DFT results

Formula	Space group	System	Method	Remark	ΔEf [eV]
La2Ag3Zn4In	P-4m2, tetragonal	neutral La on the Zn site (site 1 of 3), 30-atom supercell, referenced to the pure elements	DFT-HSE06	doubtful: it includes the strain energy of another functional's geometry	1.11
In2GaAl3P6	P3m1, trigonal	neutral vacancy on the P sublattice (site 1 of 6), 36-atom supercell, referenced to the pure elements	DFT-r2SCAN	-	2.76
Ti2Mo2S5Te3	P3m1, trigonal	neutral vacancy on the Te sublattice (site 3 of 3), 36-atom supercell, referenced to the pure elements	r2SCAN+SOC	doubtful: it includes the strain energy of another functional's geometry	2.17
MgCd5S2Te4	Cm, monoclinic	neutral vacancy on the Te sublattice (site 3 of 4), 24-atom supercell, referenced to the pure elements	DFT-HSE06	-	2.72
Sr4AuN2I	R-3m	neutral Sr vacancy (site 2 of 2), 32-atom cell, from the pure elements	BEEF-vdW	doubtful: it includes the strain energy of another functional's geometry	3.85
Bi2Sb4S2Te7	P3m1, trigonal	neutral vacancy on the S sublattice (3-fold site), 45-atom supercell, referenced to the pure elements	r2SCAN+rVV10+SOC	doubtful: it includes the strain energy of another functional's geometry	1.37
Ti3CoS6	R-3, rhombohedral	neutral vacancy on the S sublattice, 30-atom supercell, referenced to the pure elements	DFT-PBEsol	-	2.89
HfRhPtZn	I-4m2	neutral Pt-on-Zn antisite, 32-atom cell, from the pure elements	DFT-HSE06	doubtful: it includes the strain energy of another functional's geometry	-0.22
TaNb3P4	Cm, monoclinic	neutral Ta on the Nb site (site 2 of 3), 24-atom supercell, referenced to the pure elements	optB88-vdW	doubtful: it includes the strain energy of another functional's geometry	0.05
Pb5CdSe3Te3	P1	neutral Cd-on-Te antisite (next to 6 Pb), 24-atom cell, from the pure elements	optB86b-vdW	doubtful: it includes the strain energy of another functional's geometry	2.01
PtNi3	Cmmm, orthorhombic	neutral interstitial H, Ni-rich environment, 32 atoms per supercell	r2SCAN+rVV10	doubtful: it includes the strain energy of another functional's geometry	0.42
Sc8CN3S3	R-3m	neutral S vacancy, 30-atom cell, from the pure elements	DFT-r2SCAN	-	4.41
Sr3Cu4As4	P-3m1, trigonal	neutral vacancy on the As sublattice (3-fold site), 33-atom supercell, referenced to the pure elements	SevenNet-0 (machine-learned potential)	-	2.39
YCoSb2	P4/nmm, tetragonal	neutral vacancy on the Y sublattice, 32-atom supercell, referenced to the pure elements	PET-OMat-S (machine-learned potential)	-	3.14
ScHf3Te8	C2/m, monoclinic	neutral Sc on the Hf site (site 1 of 2), 24-atom supercell, referenced to the pure elements	rev-vdW-DF2	doubtful: a label or description may not fit the structure that was computed	-0.36
LaAl2Si2	I4/mmm	neutral Al vacancy, 45-atom cell, from the pure elements	DFT-HSE06	doubtful: it includes the strain energy of another functional's geometry	-0.13
Pd4Au3Al	I4/mmm, tetragonal	neutral vacancy on the Pd sublattice, 32-atom supercell, referenced to the pure elements	rev-vdW-DF2	doubtful: it includes the strain energy of another functional's geometry	1.08
Nb2F5	Im-3m, cubic	neutral vacancy on the F sublattice (site 2 of 2), Nb-rich environment, 42 atoms per supercell	DFT-HSE06	doubtful: it includes the strain energy of another functional's geometry	1.80
TiPtNiZn	I-4m2, tetragonal	neutral vacancy on the Zn sublattice, 32-atom supercell, referenced to the pure elements	DFT-PBEsol	-	1.43
Ta3NbMo2	P4/mmm	neutral Nb-on-Ta antisite (14-fold site), 24-atom cell, from the pure elements	SG4	doubtful: it includes the strain energy of another functional's geometry	0.05
Hf2ZrSn2Se10	P-3m1	neutral Zr-on-Sn antisite, 45-atom cell, from the pure elements	rVV10	-	-2.43
HfTi2N3	P-1	neutral Hf-on-Ti antisite (site 2 of 2), 24-atom cell, from the pure elements	DFT-r2SCAN	-	0.25
SiP2O7	P2_1/c, monoclinic	neutral O interstitial, 40-atom supercell, referenced to the pure elements	DFT-HSE06	-	3.13
Ca2BiI	R-3m	neutral Bi vacancy, 28-atom cell, from the pure elements	DFT-HSE06	doubtful: it includes the strain energy of another functional's geometry	3.79
ScRu2Ge2	I4/mmm, tetragonal	neutral Ge interstitial, 25-atom supercell, referenced to the pure elements	optB88-vdW	doubtful: it includes the strain energy of another functional's geometry	2.23
BaIn2Te4	P4/nbm, tetragonal	neutral vacancy on the Te sublattice, 28-atom supercell, referenced to the pure elements	MACE-MPA-0+D3(BJ) (machine-learned potential)	-	1.86
Nb5Pt4Cu	P4/mmm, tetragonal	neutral Nb on the Pt site (site 1 of 2), 40-atom supercell, referenced to the pure elements	DFT-PBEsol	doubtful	2.35
VGe2	I4/mmm, tetragonal	neutral interstitial O, V-rich environment, 27 atoms per supercell	DFT (LDA)	doubtful: it includes the strain energy of another functional's geometry	0.99
K3ZrTa2O9	P-3m1	neutral Ta vacancy, 30-atom cell, from the pure elements	MACE-MPA-0 (machine-learned potential)	-	17.14
ZrNi5Si	P4/mmm, tetragonal	neutral Si interstitial, 28-atom supercell, referenced to the pure elements	DFT-r2SCAN	-	-0.48
AlB3N4	P-43m, cubic	neutral vacancy on the N sublattice, 64-atom supercell, referenced to the pure elements	r2SCAN+rVV10	doubtful: it includes the strain energy of another functional's geometry	5.18
Hf3Rh2PdAl3	P31m, trigonal	neutral Al on the Rh site, 27-atom supercell, referenced to the pure elements	PET-OMat-S (machine-learned potential)	-	1.39